Si0.625Ge0.375/Ge on Si0.5Ge0.5(001) / HSE06+SOC / barrier height for electrons going from the first layer to the second layer 0.363 eV / barrier height for holes going from the first layer to the second layer -0.602 eV / calculated Eg(first layer) 0.920 eV / calculated Eg(second layer) 0.681 eV
junction between Cd₀.₇₅Mg₀.₂₅S₀.₃₁₂₅Se₀.₆₂₅Te₀.₀₆₂₅ and CdS₀.₅Se₀.₃₁₂₅Te₀.₁₈₇₅, pseudomorphic on GaSb(001) / HSE06+SOC / barrier height for electrons going from the first layer to the second layer -0.156 eV / barrier height for holes going from the first layer to the second layer -0.265 eV / calculated Eg(first layer) 1.822 eV / calculated Eg(second layer) 1.401 eV
junction between Ga₀.₁₂₅Al₀.₈₇₅N and Ga₀.₉₃₇₅Al₀.₀₆₂₅N, pseudomorphic on GaN(0001) / HSE06+SOC / barrier height for electrons going from the first layer to the second layer -1.039 eV / calculated Eg(first layer) 4.799 eV / calculated Eg(second layer) 3.346 eV
junction between Ge and Hg₀.₂₅Zn₀.₇₅S₀.₅Se₀.₅, pseudomorphic on GaAs(110) / HSE06+SOC (remark: this method failed a lab check: barrier for electrons) / barrier height for electrons going from the first layer to the second layer -0.274 eV